Formula, Case, Method, Remark, Result
"cleavage of iodine from surface-bound AlI4, with AlI3 and I both staying adsorbed, on Al3Ta(110) terminated by aluminum", -, RPBE//rev-vdW-DF2, a bond is so stretched that an adsorbate may be little more than its pieces, activation barrier from the adsorbed reactant 0.02 eV
P-doped amorphous SiO2 (PSG) with eight Si atoms for every P atom (simulation cell Si32P4O74), "reaction Si-O + H2O → Si-OH + H-O of one molecule with one Si-O bond, single typical site, bond length 1.62 Å, target Si coordination: 4 O, leaving O coordination: 2 Si, bond angle at O: 137°, evaluated for the reaction product", r2SCAN+rVV10, the glass is a bond-switching model, distance from the attacked Si to the leaving O 3.55 Å; distance from the attacked Si to the molecule's O 1.59 Å; distance from the molecule's O to the transferred H 2.91 Å; distance from the leaving O to the transferred H 1.02 Å